DFT results

| formula | symmetry | system | theory | remark | result |
|---|---|---|---|---|---|
| Sc4BiSe3 | Pmmm | - | DFT (LDA) | - | DOS near E_F (about ±0.4 eV) 0.608 states/eV per atom |
| Sc3Ni8In | R3m | neutral Ni vacancy (site 1 of 4), 36-atom cell | hybrid DFT (HSE06) | - | DOS near E_F (about ±0.4 eV) 0.515 states/eV per atom |
| PtCoWTi | Pmmm, #47 | Ir replacing Pt, 1 in 8 | TM | - | DOS near E_F (about ±0.4 eV) 0.888 states/eV per atom |
| AlNb2HfC2 | P6_3/mmc, #194 | Cr replacing Nb, 8.33% Cr | r²SCAN+rVV10 | - | DOS near E_F (about ±0.4 eV) 0.301 states/eV per atom; spin polarization around the Fermi energy 4.11 %; total magnetization of the cell 2.549 μB; max. atomic spin moment m_s 2.287 μB |
| CuTi3 | P4/mmm, #123 | - | HSE12s | doubtful: the average over energy may be far from the value at the Fermi level itself, and can even change the other way | DOS near E_F (about ±0.4 eV) 0.720 states/eV per atom |
| In2Pt | Fm-3m, #225 | Li replacing In, 1 in 16 | DFT-PBEsol | - | DOS near E_F (about ±0.4 eV) 0.385 states/eV per atom |
| TiNb3C2P2 | P3m1 | Se substituting for P (next to 3 Nb and 3 Ti), 1 in 8 | r²SCAN+SOC | - | DOS near E_F (about ±0.4 eV) 0.303 states/eV per atom |
| SnCd4Se5 | C2/m, #12 | neutral Sn-on-Se antisite defect (site 1 of 3), 30-atom cell | DFT (r2SCAN) | - | DOS near E_F (about ±0.4 eV) 0.161 states/eV per atom |
| Mn6Fe4CoGe | Amm2 | - | optPBE-vdW | - | DOS near E_F (about ±0.4 eV) 1.194 states/eV per atom; spin polarization around the Fermi energy 41.29 %; max. atomic spin moment m_s 1.931 μB |
| V3TiC2P2 | P3m1, #156 | - | TM | - | DOS near E_F (about ±0.4 eV) 0.388 states/eV per atom |
| Rh4YSr2Sb3 | P-4m2, #115 | neutral Sr interstitial, 30-atom cell | hybrid DFT (HSE06) | doubtful: the average over energy may be far from the value at the Fermi level itself, and can even change the other way | DOS near E_F (about ±0.4 eV) 0.417 states/eV per atom |
| In4Rh2Sc3 | P-6, #174 | Al replacing In (12-fold site), 1 in 12 | DFT (r2SCAN) | - | DOS near E_F (about ±0.4 eV) 0.511 states/eV per atom |
| TiNi4Au | F-43m | - | DFT (r2SCAN) | - | DOS near E_F (about ±0.4 eV) 0.712 states/eV per atom |
| IrHf2 | Fd-3m, #227 | - | DFT (r2SCAN) | - | DOS near E_F (about ±0.4 eV) 0.784 states/eV per atom |
| Sr3Ca5 | R-3m | neutral Sr vacancy (next to 12 Sr), 32-atom cell | r²SCAN+D3(BJ) | - | DOS near E_F (about ±0.4 eV) 1.119 states/eV per atom |
| Ni8Au | I4/mmm | Pd substituting for Ni (next to 2 Au and 10 Ni), 4.17% Pd | r²SCAN+rVV10 | - | DOS near E_F (about ±0.4 eV) 1.153 states/eV per atom; spin polarization around the Fermi energy -75.05 %; total magnetization of the cell 17.89 μB; max. atomic spin moment m_s 0.843 μB |
| TiMoTe4 | P-6m2, #187 | neutral Li interstitial, 24-atom cell | DFT (LDA) | - | DOS near E_F (about ±0.4 eV) 0.412 states/eV per atom |
| Ga2Pt9Y | P4/mmm, #123 | neutral Pt vacancy (site 4 of 4), 24-atom cell | DFT (r2SCAN) | - | DOS near E_F (about ±0.4 eV) 0.552 states/eV per atom |
| Hf3TiN4 | P4/mmm | neutral Ti-on-Hf antisite (site 2 of 2), 32-atom cell | hybrid DFT (HSE06) | - | DOS near E_F (about ±0.4 eV) 0.323 states/eV per atom |
| NiCo3 | I4/mmm, #139 | Zn replacing Co (site 2 of 2), 1 in 24 | DFT (r2SCAN) | - | DOS near E_F (about ±0.4 eV) 0.815 states/eV per atom; spin polarization around the Fermi energy -67.05 %; total magnetization of the cell 47.3 μB; max. atomic spin moment m_s 1.980 μB |
| Al3Ru4Mo | I4/mmm, #139 | neutral Mo vacancy, 32-atom cell | DFT (r2SCAN) | doubtful | DOS near E_F (about ±0.4 eV) 0.614 states/eV per atom |
| Rh6WV | P-6m2, #187 | neutral Rh vacancy (site 1 of 2), 24-atom cell | rev-vdW-DF2 | - | DOS near E_F (about ±0.4 eV) 0.742 states/eV per atom |
| Au4Ba3 | R-3, #148 | Pt replacing Au (site 1 of 3), 1 in 16 | DFT-PBEsol | - | DOS near E_F (about ±0.4 eV) 0.500 states/eV per atom |
| Co4PdPt5Ni2 | P1 | - | hybrid DFT (HSE06) | - | DOS near E_F (about ±0.4 eV) 0.287 states/eV per atom; spin polarization around the Fermi energy -11.55 %; max. atomic spin moment m_s 2.270 μB |
| AlRhLi2 | F-43m, #216 | - | WC | - | DOS near E_F (about ±0.4 eV) 0.306 states/eV per atom |
| A15 V3Pd | Pm-3n | Fe substituting for Pd, 12.5% Fe | r²SCAN+rVV10+SOC | - | DOS near E_F (about ±0.4 eV) 1.176 states/eV per atom |
| InSrN | P4/nmm, #129 | - | DFT (r2SCAN) | - | DOS near E_F (about ±0.4 eV) 0.154 states/eV per atom |
| GaMn4Hf | F-43m, #216 | - | DFT (LDA) | - | DOS near E_F (about ±0.4 eV) 1.363 states/eV per atom; spin polarization around the Fermi energy 9.89 %; max. atomic spin moment m_s 0.206 μB |
| Nb2TaN3 | P-3m1, #164 | Bi replacing Nb (site 1 of 2), 1 in 16 | DFT (r2SCAN) | - | DOS near E_F (about ±0.4 eV) 0.218 states/eV per atom |
| ZnHf4C2Sb | P-6m2, #187 | Ta replacing Hf (site 1 of 2), 1 in 16 | SOGGA | - | DOS near E_F (about ±0.4 eV) 0.468 states/eV per atom |
| SnIn2Au4Sb | I4/mmm, #139 | Pb replacing Sn, 1 in 4 | DFT-PBEsol | - | DOS near E_F (about ±0.4 eV) 0.401 states/eV per atom |
| Cd4SSe3 | C2/m, #12 | neutral Se vacancy (site 1 of 2), 32-atom cell | DFT (r2SCAN) | - | DOS near E_F (about ±0.4 eV) 0.110 states/eV per atom |